Simulation summary

Calculations on CsNaMoS4 [P21/m] with DFT (r2SCAN) yield an E_g (r2SCAN, no SOC) of 1.62 eV.
Calculations on cubic Rb2TiAt6 [Fm-3m] with DFT (r2SCAN) yield an E_g (r2SCAN, no SOC) of 0.70 eV.